[GW (G0W0 from LDA)] LiSr2AgO4 (lithium strontium silver oxide) (space group P4/mmm): theoretical band gap = 2.39 eV
[PET-MAD-S 1.6+D3(BJ) (machine-learned potential)] W2ZrS5Te (space group Cm) (remark: without LO-TO splitting): highest zone-center phonon frequency = 409 cm-1
[r²SCAN+D3(BJ)] TaSn2SSe5 (space group P3m1) (remark: doubtful: it includes the strain energy of another functional's geometry): formation energy = -0.59 eV/atom
[PBEsol] Ni12AlP3 (nickel aluminum phosphide) (space group P4/mmm), +1.6% biaxial strain parallel to (100): theoretical band gap = 0.00 eV
[HSE06] Cu2Cr3SbSe8 (space group R-3m), spins 120° order: theoretical band gap = 0.00 eV
[PET-OMat-S (machine-learned potential)] Ni4Au2Ag3 intermetallic (space group C2/m) (remark: without LO-TO splitting): highest zone-center phonon frequency = 211 cm-1
[PET-OMat-S (machine-learned potential)] 2H-GeC, -2.25% biaxial strain parallel to (0001): volume = 11.7 Å³/atom
[PBEsol+D3(BJ)] CsRb2I3Br6 (space group C2/m): theoretical smallest direct gap = 1.452 eV
[PBEsol] In3AlGa2N3Sb3 (space group P31m): volume = 21.4 Å³/atom
[HSE06] Sc4SiS4 (space group Cc), in the In4SiS4 lattice (remark: doubtful: a control may not isolate what it is meant to, or may not be quite as described): theoretical smallest direct gap = 0.942 eV
[PBEsol] MnAg9Au2 intermetallic (space group P4/mmm), in the MnPd9Au2 lattice: net magnetic moment = 0.33 μB/atom
[BEEF-vdW] Sr2MnReO6 (strontium manganese rhenium oxide) (space group Fm-3m), at p = 4 GPa (remark: doubtful): volume = 12.3 Å³/atom
[r2SCAN] Sc3Cu2Zn intermetallic (space group P4/mmm): volume = 17.5 Å³/atom
[r2SCAN] Cu2SnSTe2 (space group P3m1): formation energy = -0.08 eV/atom
[PBEsol] Cu3TlS6 (space group Cmmm): density of states within about 0.2 eV of the Fermi level = 0.746 states/eV per atom
[HSE06] BaAgNaSe2 (space group Cmme), on the lattice of BaAgCuSe2: theoretical band gap = 1.90 eV